[SCAN] γ-Ni: net spin moment = 0.75 μB per atom [experimental value: saturation moment per atom = 0.6 μB (bulk value)]
[r2SCAN meta-GGA] orthorhombic TaTi₂Co₆ (#21): net spin moment = 0.57 μB per atom
[DFT (PBE)] LuFePt (Imma): net spin moment = 0.78 μB per atom
[DFT (PBE)] hexagonal CsTiBr₃ (#194), uniaxial strain ε = +1% along [1-100]: net spin moment = 0.30 μB per atom
[DFT (PBE)] orthorhombic TiV₂NbO₈ (#35), uniaxial strain ε = -1% along [001]: net spin moment = 0.25 μB per atom
[DFT (PBEsol)] hexagonal Ru₄GeSn (#187), fixed Pt₄GeSn cell: net spin moment = 0.24 μB per atom
[PBE+D2] NiVN2Br2 (P-6m2): net spin moment = 0.40 μB per atom
[DFT (PBEsol)] cubic SrRuO₃ (#221), at a pressure of 5 GPa: net spin moment = 0.21 μB per atom [experimental value: SrRuO3 (GdFeO3-type orthorhombic perovskite, Pnma) at ambient pressure: saturation moment per atom = 0.32 μB (approximate)]
[DFT (PBEsol)] orthorhombic MnZnTe₂ (#58): net spin moment = 0.76 μB per atom
[DFT (PBE)] monoclinic V₂FeNiSb₈ (#10): net spin moment = 0.00 μB per atom
[LAK] orthorhombic Pb₂SbVO₆ (#38), uniaxial strain ε = +2% along [010] (remark: doubtful: the cells may be in different spin or electronic states, so their differences needn't come from the stated change): net spin moment = 0.16 μB per atom
[DFT (PBEsol)] tetragonal AlCo₆InN₂ (#123): net spin moment = 0.43 μB per atom